Computed values

With ωB97M-V/SMD//B3LYP-D4, we obtain for the transition state in the aqueous cleavage of the Si-O bond of Si(CH3)3-OSi(OH)3 (a cluster model of a silylated oxide or low-k film) by H2F3⁻ (3 further explicit waters, etchant at 1 mol/L, direct path with no adduct; at this point: Si-F forms, Si-O breaks and 2 H transfers) a Si-O Wiberg bond order (bond to the leaving group) of 0.44, an intrinsic atomic orbital charge on the central Si of 1.52 e, an intrinsic atomic orbital charge on the leaving O of -0.91 e and a Si-F Wiberg bond order (forming bond) of 0.22.
Calculations on the second intermediate in the aqueous cleavage of the Si-O bond of SiF3-OPO(OH)2 (a cluster model of phosphosilicate glass) by HF (3 further explicit waters, etchant at 1 mol/L, associative path; at this point: adduct) with ωB97M-V/SMD//B3LYP-D4 yield a Si-O Wiberg bond order (bond to the leaving group) of 0.47, an intrinsic atomic orbital charge on the central Si of 1.99 e and an intrinsic atomic orbital charge on the leaving O of -0.96 e.
With ωB97M-V/SMD//B3LYP-D4, we obtain for aqueous Si(OH)F2-OSiH3 (before any attack on the bond shown by the dash) a Si-O Wiberg bond order (bond to the leaving group) of 0.78, an intrinsic atomic orbital charge on the central Si of 2.09 e, an intrinsic atomic orbital charge on the leaving O of -1.02 e, a HOMO energy of -11.554 eV and a LUMO energy (may be a diffuse state) of 0.622 eV.
With ωB97M-V/SMD//B3LYP-D4, we obtain for the third transition state in the aqueous cleavage of the Si-O bond of Si(OSiH3)2F-OSiH3 (a cluster model of SiO2) by water (helped by ethylenediamine) (3 further explicit waters, etchant at 1 mol/L, associative path; at this point: Si-O breaks) a Si-O Wiberg bond order (bond to the leaving group) of 0.20, an intrinsic atomic orbital charge on the central Si of 1.89 e and an intrinsic atomic orbital charge on the leaving O of -1.03 e.
With ωB97M-V/SMD//B3LYP-D4, we obtain for the first intermediate in the aqueous cleavage of the Si-O bond of Si(CH3)(OH)2-OH (a cluster model of a low-k organosilicate) by HF (3 further explicit waters, etchant at 1 mol/L, associative path; at this point: adduct) a Si-O Wiberg bond order (bond to the leaving group) of 0.54, an intrinsic atomic orbital charge on the central Si of 1.82 e, an intrinsic atomic orbital charge on the leaving O of -0.91 e and a Si-F Wiberg bond order (new bond) of 0.45.
With ωB97M-V/SMD//B3LYP-D4, we obtain for the first intermediate in the aqueous cleavage of the Si-O bond of Si(OSiH3)(OH)2-OSiH3 (a cluster model of SiO2) by water (3 further explicit waters, in pure water, associative path; at this point: adduct) a Si-O Wiberg bond order (bond to the leaving group) of 0.59, an intrinsic atomic orbital charge on the central Si of 1.88 e and an intrinsic atomic orbital charge on the leaving O of -1.03 e.
With ωB97M-V/SMD//B3LYP-D4, we obtain for the SiF3-OSi(OH)3 cluster model of SiO2 at the second transition state of silicon–oxygen bond scission by HF2⁻ in aqueous medium (3 further explicit waters, etchant at 1 mol/L, associative path; at this point: Si-F forms and H transfer) a Si-O Wiberg bond order (bond to the leaving group) of 0.63, an intrinsic atomic orbital charge on the central Si of 2.03 e, an intrinsic atomic orbital charge on the leaving O of -1.03 e and a Si-F Wiberg bond order (forming bond) of 0.09.
With ωB97M-V/SMD//B3LYP-D4, we obtain for the second intermediate in the aqueous cleavage of the Si-O bond of Si(OH)3-OSi(OH)3 (a cluster model of SiO2) by HF with H3O⁺ (3 further explicit waters, etchant at 1 mol/L, its parts already together, associative path; at this point: adduct) a Si-O Wiberg bond order (bond to the leaving group) of 0.56, an intrinsic atomic orbital charge on the central Si of 1.94 e, an intrinsic atomic orbital charge on the leaving O of -1.04 e and a Si-F Wiberg bond order (new bond) of 0.49.
Calculations on the intermediate in the aqueous cleavage of the Si-O bond of Si(OH)2F-OH by F⁻ (3 further explicit waters, etchant at 1 mol/L, associative path; at this point: adduct) with ωB97M-V/SMD//B3LYP-D4 yield a Si-O Wiberg bond order (bond to the leaving group) of 0.67, an intrinsic atomic orbital charge on the central Si of 1.95 e and an intrinsic atomic orbital charge on the leaving O of -0.89 e.
With ωB97M-V/SMD//B3LYP-D4, we obtain for the first transition state in the aqueous cleavage of the Si-O bond of Si((CH2)3NH2)(OH)2-OSiH3 (a cluster model of a low-k film or a silane's monolayer) by HF with H3O⁺ (3 further explicit waters, etchant at 1 mol/L, its parts already together, associative path; at this point: Si-F forms) a Si-O Wiberg bond order (bond to the leaving group) of 0.65, an intrinsic atomic orbital charge on the central Si of 1.79 e, an intrinsic atomic orbital charge on the leaving O of -1.03 e and a Si-F Wiberg bond order (forming bond) of 0.21.
With ωB97M-V/SMD//B3LYP-D4, we obtain for the fifth transition state in the aqueous cleavage of the Si-O bond of Si(NHSiH3)2(OH)-OSiH3 (a cluster model of silicon oxynitride) by acid hydrolysis with H3O⁺ (3 further explicit waters, etchant at 1 mol/L, associative path; at this point: Si-O breaks) a Si-O Wiberg bond order (bond to the leaving group) of 0.13, an intrinsic atomic orbital charge on the central Si of 1.81 e and an intrinsic atomic orbital charge on the leaving O of -0.88 e.
Calculations on the third transition state in the aqueous cleavage of the Si-O bond of SiF3-OSi(OH)3 (a cluster model of SiO2) by HF with H3PO4 (3 further explicit waters, etchant at 1 mol/L, its parts already together, associative path; at this point: H transfer) with ωB97M-V/SMD//B3LYP-D4 yield a Si-O Wiberg bond order (bond to the leaving group) of 0.44, an intrinsic atomic orbital charge on the central Si of 2.00 e and an intrinsic atomic orbital charge on the leaving O of -0.89 e.